Simulation summary

NbWIr6 (space group P-6m2), neutral Ir vacancy (site 2 of 2), 24-atom cell by DFT-r2SCAN → electronic density of states near the Fermi level (within about 0.4 eV) 0.457 states/eV per atom
Sc2HfB6(10-10) surface (space group P6/mmm, No. 191), film 14.1 angstroms in thickness by DFT-r2SCAN → theoretical bandgap 0.00 eV
Au4CuSn3 (space group P-6m2, No. 187) by rev-vdW-DF2 → electronic density of states near the Fermi level (within about 0.4 eV) 0.401 states/eV per atom
Mn2Cr3FeO8 (space group R-3m, No. 166), neutral Mn vacancy (VMn), 28-atom supercell, elemental reference states by r2SCAN+rVV10 → formation energy 4.94 eV